Simulation summary

Compound	System	Functional	Remark	d_TS(H–O) of the bond formed in the reaction [Å]	d_TS(Si–O) of the bond formed in the reaction [Å]	d_TS(O–H) of the bond cleaved in the reaction [Å]	d_TS(Si–O) of the bond cleaved in the reaction [Å]	Lower bound on the imaginary frequency of the transition state [cm^-1]	ZPE correction to the transition-state energy, relative to the separated reactants [eV]
methylated a-SiO₂ (SiOCH model) with 2.8 Si-CH₃ and 1.4 OH per nm²	reaction OH* + BuPO3H2 → O2P(OH)Bu* + H2O (BuPO3H2 = butylphosphonic acid), 1.45 nm² supercell	r2SCAN+rVV10	one patch of a glass that a learned potential made; the slab may have a lower form	1.00	1.68	1.62	2.16	89	0.08